Formula & Symmetry & Case & Method & CBM effective mass [m_0] \\
\hline
HfPt$_3$S$_8$ & C2/m, no. 12 & - & DFT (LDA) & 0.46 \\
ordered Cd$_{0.8}$Hg$_{0.2}$S & I$\bar{4}$m2, no. 119 & +4.5% shear strain between [100] and [001] & DFT (PBE) & 0.09 \\
CsSbF$_6$ & R$\bar{3}$, no. 148 & - & DFT (LDA) & 0.77 \\
BiSc$_2$AlO$_6$ & R3, no. 146 & - & DFT (r2SCAN) & 0.91 \\